DFT results

At the PBEsol level, tetragonal Ga2AlPBi2 (space group I-4m2) shows a V/N of 27.5 Å³ per atom.